At the DFT (r2SCAN) level, a Sn atom occupying a Si lattice site (Sn(Si)) in MgPtSi (space group Pnma) (sublattice concentration 1/16) shows a lattice constant a of 6.567 Å, a lattice constant b of 4.122 Å, a lattice constant c of 7.215 Å, a mean distance from the doped site to its 4 nearest neighbours of 2.692 Å and a change in volume per atom of 1.689 %.